First-principles data

At the r2SCAN ΔSCF on r2SCAN+rVV10 geometries level, a surface Y atom (bonded to 5 O, and to Cl of the adsorbate; 0.9 Å below the adsorbate-free surface's top heavy atom; one of 3 alike) beside reacted HCl (split into Cl (on Y) and H (on O)) on uncovered (111) face of Y$_{2}$O$_{3}$ in its bixbyite form (coverage 0.52 per nm²) (remark: its lab check passed, but had no case like this; other products may be lower; less sure for a transition metal in a compound) shows an Y 3d5/2 binding energy shift relative to the substrate peak of 0.33 eV, an Y 3d5/2 initial-state shift vs. the substrate line of 0.24 eV and a final-state component of the Y 3d5/2 CLS (referenced to the substrate line) of 0.09 eV.